crystal & system & method & remark & result \\
\hline
α-cristobalite SiO2(101) with 4.9 single silanols per nm² & band of the bend of CH bonded to two C (mixed with the C-C stretch of CH bonded to two C; O-C stretch of CH3 bonded to O; the 3rd highest in wavenumber of 8 such; one mode per cell) at the reacting site after the step O-H* + SiPh(OMe)3 → O-SiPh(OMe)2* + MeOH, 1.6 nm² cell & GGA-PBEsol & not checked against measurements; another conformer than in r2SCAN+rVV10; the product may have lower forms; rough, from few k-points & infrared band strength per cell, summed over the two in-plane axes 9.8 km/mol \\
InGaZnO$_{4}$ (amorphous, surface OH: 6.9 nm⁻²) & band of the bend of OH bonded to Ga and In (the 4th highest in wavenumber of 4 such; one mode per cell) at the reacting site before the step O-H* + WF6 → O-WF5* + HF, supercell cross-section 1.2 nm² & GGA-PBEsol & not checked against measurements; one small patch, and a learned potential made the glass; less sure, as it couples to atoms that were held & integrated IR absorption intensity per cell, polarised along the surface normal 17 km/mol \\
otherwise H-covered Si(001)-2×1 & band of the bend of GeH bonded to Ge and two Si (2 modes per cell) at the reacting site after the step Ge2H6(g) → Ge2H5* + H* (at the two atoms of one dimer (bare Ge and bare Ge)), 2.4 nm² cell & rev-vdW-DF2 & not checked against measurements; the product may have lower forms & integrated IR absorption intensity per cell, polarised along the surface normal 0.8 km/mol \\
β-Si3N4(0001) with 6.0 NH2 and 6.0 NH per nm² & band of the twist of CH2 bonded to two C (mixed with the bend of NH bonded to two Si; the lower in wavenumber of 2 such; one mode per cell) at the reacting site after the step Ru(chd)(CO)3 → Ru(chd)(CO)2* + CO (chd = 1,3-cyclohexadiene), 1.5 nm² cell & r2SCAN+rVV10 & not checked against measurements; the product may have lower forms & integrated IR absorption intensity per cell, polarised along the surface normal 2.0 km/mol \\
Mo(110), with half a layer of O in threefold hollows (2×1) & band of the scissor of NH2 bonded to two Mo (one mode per cell) at the reacting site after the step NH3 → NH2* + H* (NH3 dissociates at a bond to H), 1.1 nm² cell & GGA-PBEsol & not checked against measurements; the product may have lower forms & integrated IR absorption intensity per cell, polarised along the surface normal 34 km/mol \\
Ru(0001) (clean) & band of the C-H stretch of CH3 bonded to Ru and Si (the higher in wavenumber of 2 such; 2 modes per cell) at the reacting site after the step SiHMe3 → SiMe3* + H*, supercell cross-section 1.0 nm² & GGA-PBEsol & not checked against measurements; the product may have lower forms & integrated IR absorption intensity per cell, polarised along the surface normal 2.3 km/mol \\
hydroxylated monoclinic HfO$_{2}$(-111) slab carrying 2.3 bridging and 2.3 terminal OH groups per square nanometer & band of the bend of OH bonded to Hf (one mode per cell) at the reacting site before the step O-H* + SiCl4 → O-SiCl3* + HCl, supercell cross-section 1.3 nm² & GGA-PBEsol & not checked against measurements; rough, from few k-points & infrared band strength per cell, summed over the two in-plane axes 74 km/mol \\